## amorphous Si3N4 with 4.3 NH2 and 4.3 NH per nm², carrying the product of N-H* + MoCp2H2 → N-MoH2(C5H5)* + CpH, reaction MoH2(C5H5)* + H2 → MoH3* + CpH, surface cell area 1.16 nm²
rev-vdW-DF2//r2SCAN+rVV10 results
remark: not checked against measurements; its edge-sharing tetrahedra may be unusually reactive; one patch of a glass that a learned potential made; the slab has a lower form
reaction energy (from the separated reactants to the adsorbed products): 0.36 eV
reaction energy (from the separated reactants to the separated products): 2.62 eV
reaction energy (from the separated reactants to the separated products, with the surface annealed): 2.42 eV
desorption energy of the gaseous product: 2.26 eV

## TiN(111) capped by 1 ML O in the next-layer N positions, with one in three O bearing H, reaction O-H* + Ru(acac)2(CO)2 → O-Ru(acac)(CO)2* + Hacac (Ru(acac)2(CO)2 = bis(acetylacetonato)dicarbonylruthenium), surface cell area 1.62 nm²
rev-vdW-DF2//r2SCAN+rVV10 results
remark: not checked against measurements
reaction energy (from the separated reactants to the separated products): -0.16 eV
reaction energy (from the separated reactants to the separated products, with the surface annealed): -0.38 eV

## amorphous HfO2 with 6.7 OH/nm², reaction [C3H7O]* + Hf(NMe2)4 → NMe2* + [C3H7O]Hf(NMe2)3 (Hf(NMe2)4 = tetrakis(dimethylamido)hafnium) at a full inhibitor layer of isopropanol (bound by iPrOH + OH* → C3H7O* + H2O; 5.0 per nm²), surface cell area 1.19 nm²
r2SCAN+rVV10 results
remark: not checked against measurements; one patch of a glass that a learned potential made
reaction energy (from the separated reactants to the adsorbed products): -0.11 eV

## a-MoO3 surface (4.1 OH nm⁻²) representing the native oxide of molybdenum, reaction O-H* + Hf(NMe2)4 → O-Hf(NMe2)3* + HNMe2 (Hf(NMe2)4 = tetrakis(dimethylamido)hafnium) at a full inhibitor layer of 3-hexyne (bound by hexyne + H* → C6H11*; 2.7 per nm²), less one molecule per cell,, surface cell area 1.46 nm²
r2SCAN+rVV10 results
remark: not checked against measurements; a surface atom is drawn up, over an unknown barrier; one patch of a glass that a learned potential made
reaction energy (from the separated reactants to the adsorbed products): -2.13 eV
reaction energy (from the separated reactants to the separated products): -1.35 eV

## Si-H-terminated α-cristobalite SiO2(101) (4.9 groups/nm²), reaction Ru(PhEt)(Et-chd) → RuC16H22(H)* (in which its Ru-C bond parts, with what it took from the surface in brackets; Ru(PhEt)(Et-chd) = (1-ethyl-1,4-cyclohexadiene)(ethylbenzene)ruthenium), surface cell area 1.63 nm²
rev-vdW-DF2//r2SCAN+rVV10 results
remark: not checked against measurements
reaction energy (from the separated reactants to the adsorbed products): -0.36 eV

## clean (111) surface of copper, reaction Si(OH)(OtBu)3 → C12H27O4Si* + H* (by C-H scission; Si(OH)(OtBu)3 = tris(tert-butoxy)(hydroxy)silane), surface cell area 1.48 nm²
rev-vdW-DF2//r2SCAN+rVV10 results
remark: not checked against measurements
reaction energy (from the separated reactants to the adsorbed products, with the surface annealed): -0.04 eV

## bare W(110), reaction [C6H5N]H* + SiH3(NiPr2) → [C6H5N]SiH3* + HNiPr2 (SiH3(NiPr2) = (diisopropylamino)silane) at a full inhibitor layer of aniline (bound by aniline → C6H6N* + ½ H2; 2.7 per nm²), 1.48 nm² cell
optB88-vdW//r2SCAN+rVV10 results
remark: not checked against measurements; other bonds change too
reaction energy (from the separated reactants to the adsorbed products): -1.75 eV
reaction energy (from the separated reactants to the separated products): -1.19 eV

## clean (0001) surface of ruthenium, reaction C3H7O* + H2 → iPrOH + H* at a full inhibitor layer of isopropanol (bound by iPrOH → C3H7O* + ½ H2; 3.8 per nm²), surface cell area 1.57 nm²
RPBE//r2SCAN+rVV10 results
remark: r2SCAN+rVV10 missed its lab check on layers' densities and losses
reaction energy (from the separated reactants to the adsorbed products): -0.23 eV
reaction energy (from the separated reactants to the separated products): -0.91 eV
desorption energy of the gaseous product: -0.68 eV